formula; space group; case; functional; lattice constant a [Å]; lattice constant c [Å]; density [g/cm³]; mean distance to the nearest neighbour [Å]; shortest distance from Ta to its first shell of neighbours [Å]; longest distance from Ta to its first shell of neighbours [Å]
Li2TaBiO6; R3; +0.5% biaxial strain in the (0001) plane; r2SCAN; 5.238; 13.96; 7.505; 1.978; 1.942; 2.036